First-principles data

α-cristobalite SiO₂(101) with a single-silanol density of 4.9 nm⁻², reaction In-O-H* + Zr(NMe2)4 → In-O-Zr(NMe2)3* + HNMe2 (next cycle's ligand exchange; following O-H* + InMe3 → O-InMe2* + CH4 and then O-InMe2* + H2O → O-InMe(OH)* + CH4 and then O-InMe(OH)* + H2O → O-In(OH)2* + CH4; the grafted In is bonded to one O and one OH of the surface), simulation box cross-sectional area: 1.63 nm2; HSE06-D3(BJ)//r2SCAN+rVV10 (remark: the starting surface has a lower form); lowest unoccupied level of the slab (after the step, with any gaseous product gone, relative to vacuum): -1.22 eV